With rev-vdW-DF2, we obtain for AlMe2Cl adsorbed on bare Cu(100) (coverage 0.99 per nm², intact) a min. d(Cl–Cu), adsorbate Cl to surface Cu of 2.37 Å.
Calculations on an isolated system of one neutral vanadium atom and one neutral krypton atom (lowest electronic state found, relative to the separated-atom limit) with scalar-relativistic Hartree-Fock (remark: not checked against measurements) yield a two-body interaction energy at 1.2 Å separation of 61.00 eV, a two-body interaction energy at 1.3 Å separation of 42.84 eV, a two-body interaction energy at 1.4 Å separation of 30.33 eV, a two-body interaction energy at 1.5 Å separation of 21.60 eV, a two-body interaction energy at 1.6 Å separation of 15.33 eV and a two-body interaction energy at 1.8 Å separation of 7.748 eV.
Calculations on the reaction of Rh(acac)2* with H* to form Rh(acac)* and Hacac* on the Rh(111) surface (Hacac: acetylacetone (enol), acac: acetylacetonate) with r2SCAN+rVV10//rev-vdW-DF2 (remark: this method puts whole depositions too far uphill; the slab's lower magnetic state isn't used) yield a ΔE_rxn (species adsorbed separately) of 1.15 eV.
With r2SCAN with a full core hole, we obtain for an O atom (of a hydroxyl; neighbours In at 2.26 Å (which has 6 O), In at 2.28 Å (5 O), In at 2.33 Å (6 O); H at 0.980 Å; 0.98 Å from the defect) at interstitial H (charge +1; as a hydroxyl; nearest metals In at 2.7 Å, In at 2.7 Å, Ga at 2.8 Å, In at 2.8 Å and In at 2.9 Å) in amorphous In-Ga mixed oxide with a molar In-to-Ga ratio of 1:1 (remark: such values missed their lab check; a learned potential made the glass; includes a lasting rearrangement of the glass) an oxygen K-edge absorption threshold shift ΔE relative to the same atom in the absence of the defect of 2.05 eV and a ΔE_centroid (O K-edge XAS, relative to the same atom without the defect) of 0.68 eV.
Calculations on NMe2Pr adsorbed on α-cristobalite SiO2(101) with 4.9 single silanols per nm² (associative (non-dissociative) adsorption at 0.61 nm⁻²) with r2SCAN+rVV10 (remark: this method missed its lab check) yield an Ead (negative values indicate attraction to the surface) of -0.98 eV.
With DFT-r2SCAN, we obtain for the point defect Zn_Al in Al3Sc (Pm-3m) a Bader charge on Zn of -0.77 e, a Zn site moment, m(Zn) of 0.0 Bohr magnetons, a relaxation volume ΔV_rel of -1.1 Å³, a shortest Zn-Al interatomic distance of 2.87 Å and a shortest Zn-Sc interatomic distance of 2.90 Å.
With detailed balance with unit sticking on r2SCAN+rVV10//rev-vdW-DF2, we obtain for AlCl on the Al-terminated (110) surface of Al3Ta (remark: the same calculation in rev-vdW-DF2 missed its lab check on binding energies; some starts fell apart, so it may be short-lived) a log10(k_des/s⁻¹) at 200 °C of -3.2, a log10(k_des/s⁻¹) at 300 °C of 0.1 and a log10(k_des/s⁻¹) at 400 °C of 2.3.
With ωB97M-V/SMD//B3LYP-D4, we obtain for the reaction in water in which H2O2, acting with the H3O⁺ cation, oxidizes the In–As bond of In(OH)2(H2O)-AsH2 (a molecular model of InAs) (3 further explicit waters, etchant at 1 mol/L, its parts already together, an alternative to the lowest path found, multistep oxidation) (remark: this method missed its lab check; the vibrations don't confirm a saddle; probably too high, as this functional overestimates saddles with a long O-O bond; the metal has fewer neighbors than in many solids, so may react far more easily than its film; the metal may hold too few waters; ωB97M-V's barriers on metals are below measured ones) a Gibbs energy of activation at 25 °C taken as the largest increase from the reactants or any preceding minimum of 128.0 kJ/mol.
With DFT-PBEsol, we obtain for rock-salt MgO with 4 Be for Mg in 16 formula units (one quasi-random cell, (001) film at +2% biaxial strain, space group P1) (remark: not checked against measurements) a strain energy E_strain relative to the zero-stress cell of 10.2 meV per formula unit and an average biaxial stress (+ tensile, − compressive) of 4.3 GPa.
Calculations on NaPd3H2 (Cmmm) (r2SCAN-optimized geometry with lattice parameters c < a < b) with r2SCAN+SOC yield an areal ballistic conductance for transport normal to the (111) plane of 0.569 ×10¹⁵ S/m².
With B2GP-PLYP-D3(BJ)//ωB97X-D3(BJ), we obtain for the gas-phase ion-pair dissociation e⁻ + TaOF3 → TaF3⁺ + O⁻ + e⁻ (remark: not checked against measurements) a 0 K thermochemical limit for the reaction of 14.89 eV.
With r2SCAN+rVV10, we obtain for the reaction O-H* + GaEt3 → O-GaEt2* + C2H6 (first ligand exchange) on hydroxylated rutile SnO2(110), with 4.7 terminal OH and 4.7 bridging OH per nm² (1.29 nm² cell) (remark: other bonds change too; sensitive to the slab's thickness) a TS distance between the H and C atoms that become bonded of 1.50 Å, a TS distance between the Ga and O atoms that become bonded of 2.00 Å, a TS bond length of the O–H bond that is cleaved of 1.17 Å, a TS bond length of the Ga–C bond that is cleaved of 2.19 Å and a lower bound on the magnitude of the imaginary frequency at the transition state of 759 cm^-1.